Calculated properties

| Crystal | Space group | Functional | Magnitude of the Sr quadrupole coupling constant [MHz] | Highest Sr NQR frequency [MHz] | EFG Vzz (Ca) [×10²¹ V/m²] | EFG asymmetry parameter η at the Ca site | Magnitude of the Ca quadrupole coupling constant [MHz] | Highest Ca NQR frequency [MHz] |
|---|---|---|---|---|---|---|---|---|
| BaSr2CaCl8 | Pmmm | r2SCAN+rVV10 | 3.24 | 0.512 | 0.66 | 0.46 | 0.647 | 0.136 |